First-principles data

1. Bi2Se3O10 (C2/c), Cd substituting for Bi, 1 in 4: r2SCAN substitution energy 1.8 eV
2. Co4NiCu (P-6, #174), palladium incorporated on the copper sublattice (Pd_Cu), 1 in 6: r2SCAN (remark: doubtful: it includes the strain energy of another functional's geometry) substitution energy -0.1 eV
3. Co5Ni2 (C2/m), (001) surface, 16.2 Å film: r2SCAN+rVV10 (remark: doubtful: it includes the strain energy of another functional's geometry) surface energy 3.0 J/m2
4. Ge2Si (P2_1, #4), neutral lithium at an interstitial site (Li_i), 24-atom cell: PBEsol calculated gap between filled and empty levels 0.000 eV
5. Sr2BaCd3Pb2Te8 (C2/m): PBEsol (remark: doubtful: the cell and its end members may not have kept one structure) energy of mixing from SrBa2PbTe4 and SrCd2PbTe4 in the P2/m structure 43.87 meV/atom
6. W4Mo3 (C2/m, #12): PET-OMAD-S (machine-learned potential) shear modulus (Hill average) 107.9 GPa, Young's modulus (Hill average) 286.9 GPa, Poisson's ratio (Hill average) 0.330, longitudinal speed of sound in a polycrystal 5.216 km/s, transverse speed of sound in a polycrystal 2.629 km/s, elastic Debye temperature 351.6 K
7. Rb4Hg2O (C2/m, #12), (110) surface plane, 12.3 Å film: vdW-DF3-opt1 work function 2.1 eV
8. TaNiGe (P-62m, #189), neutral nickel-on-germanium antisite defect (Ni_Ge) (next to 6 Ni and 3 Ta), 27-atom cell, from the pure elements: r2SCAN formation energy 0.1 eV
9. Mg3ScZn8 (P3m1, #156), neutral scandium-on-magnesium antisite defect (Sc_Mg) (next to 1 Mg, 3 Sc and 12 Zn), 36-atom cell: r2SCAN density of states within about 0.4 eV of the Fermi level 0.372 states/eV per atom
10. C15 TaV2 (Fd-3m, #227), niobium incorporated on the vanadium sublattice (Nb_V), 1 in 16: AM05 density of states within about 0.4 eV of the Fermi level 1.269 states/eV per atom
11. Sr2ScPt4Zn3 (C222, #21), aluminum incorporated on the zinc sublattice (Al_Zn) (5-fold site), 1 in 9: r2SCAN lattice constant a 5.993 Å, lattice constant b 5.999 Å, lattice constant c 11.21 Å, mean distance from the doped site to its 5 nearest neighbours 2.503 Å, change in volume per atom -0.054 %
12. Ba2Pt5Au5 (Pmmm), Hg substituting for Au (next to 2 Au and 4 Pt), 10% Hg: r2SCAN density of states within about 0.4 eV of the Fermi level 0.396 states/eV per atom